Calculated properties

Compound	System	Functional	Remark	Result
clean (0001) surface of ruthenium	reaction C5HF6O2* + H2O → Hhfac + OH* at a full inhibitor layer of hexafluoroacetylacetone (enol) (bound by Hhfac → C5HO2F6* + ½ H2; 2.5 per nm²), cell footprint 1.57 nm²	r2SCAN+rVV10	this method missed its lab check on layers' densities and losses	transition-state energy (relative to the separated reactants) -0.19 eV; reaction energy (from the separated reactants to the adsorbed products) -0.20 eV; reaction energy (from the separated reactants to the separated products) 1.59 eV; desorption energy of the gaseous product 1.78 eV
the gas-phase dissociation OsCl4 → OsCl3 + Cl	-	PBE0-D3(BJ)//ωB97X-D3(BJ)	not checked against measurements; a ground state's spin is unsure	bond dissociation energy at 0 K 2.90 eV
amorphous InGaZnO4	Ga atom (bonded to 4 O; 3.87 Å from the defect) at interstitial H (charge -1; as H on metal; nearest metals Zn at 1.7 Å, In at 1.9 Å, Zn at 2.7 Å, In at 2.9 Å and Ga at 3.3 Å)	HSE06 on r2SCAN geometries	such values missed their lab check; a learned potential made the glass; usually not the lowest form at this charge; includes a lasting rearrangement of the glass	quadrupole coupling C_Q of ⁷¹Ga 21.6 MHz
single Ru atom on suspended h-BN monolayer with a tetravacancy centred on one N whose 6 edge atoms are substituted by O	-	HSE06+rVV10 on r2SCAN+rVV10 geometries	the same calculation in r2SCAN+rVV10 missed its lab check; the top is a crossing of two electronic states	energy relative to the free atom (at the transition state for passing through) 0.18 eV; energy relative to an adatom on the pristine sheet (at the transition state for passing through) 0.98 eV
lone Cu adatom on the Ru-alloyed W(110) surface, with Ru in 25% of top-layer sites	-	RPBE	not checked against measurements; the added element's arrangement is assumed	hopping diffusion barrier in the easiest direction 0.261 eV
Cl on O's site in amorphous In2O3	at an O site originally bonded to In at 2.09 Å, In at 2.14 Å, In at 2.17 Å	HISS	a learned potential made the glass; not checked against measurements; one site in one model	reaction energy of filling the O vacancy (negative if favourable) (from ½Cl2, charge +2 when empty and +1 when filled, Fermi level at the conduction band minimum) -1.46 eV
amorphous In-Ga-Zn oxide (In:Ga:Zn = 1:3:2)	O atom (neighbours Ga at 1.89 Å (which has 4 O), Zn at 1.97 Å (4 O), Ga at 2.01 Å (5 O), In at 2.23 Å (5 O); 3.13 Å from the defect) at an O vacancy (charge +2; the missing O was bonded to 2 In and 1 Zn; nearest metals In at 2.2 Å, In at 2.5 Å, Zn at 2.7 Å, Ga at 3.4 Å and Ga at 3.5 Å), 1 eV broadening, energy scale calibrated to ZnO's measured peak	r2SCAN with half a core hole	not checked against measurements; a learned potential made the glass; includes a lasting rearrangement of the glass	peak cross-section of the O K-edge absorption (1st of 2 peaks) 1.24 Mb; peak cross-section of the O K-edge absorption (2nd of 2 peaks) 0.89 Mb
the gas-phase ion-pair formation e⁻ + iPr-amd → (CH3)2CHNC(CH3)N⁻ + iPr⁺ + e⁻	parent molecule: the neutral radical of the N,N'-diisopropylacetamidinato ligand	PBE0-D3(BJ)//ωB97X-D3(BJ)	not checked against measurements	thermochemical threshold energy at 0 K 8.62 eV
B-substituted wurtzite GaN (16.7% cation-site substitution)	(0001) film, 0% epitaxial strain, one Ga₄₀B₈N₄₈ SQS supercell	DFT (LDA)	the same calculation in r2SCAN+rVV10 missed its lab check	optical permittivity perpendicular to c 5.60; optical permittivity along c 5.82
4H-CSi	Ni_Si center, 4H polytype, charge -1, spin 3/2, on the hexagonal site of Si, about C3v symmetry, nucleus: Ni with 4 C at 1.97 to 1.99 Å, part of the defect and with the most spin	PBEsol on HSE06 geometries	transition-metal guests' couplings missed their lab check; much of the isotropic part may be the PAW potential's error; the orbital term is left out, and may be large	isotropic ⁶¹Ni hyperfine coupling a 20.3 MHz
gas-phase reaction SnMe3(vinyl) → SnMe3 + vinyl	-	PBE0-D3(BJ)	not checked against measurements	bond dissociation enthalpy at 298 K 312.4 kJ/mol; reaction entropy at 298 K and 1 bar 169 J/(mol K)
gas-phase DEA channel W(CO)₄(PF₃) + e⁻ → W(CO)₄⁻ + PF₃	-	PBE0-D3(BJ)//ωB97X-D3(BJ)	not checked against measurements	thermochemical threshold energy at 0 K -0.19 eV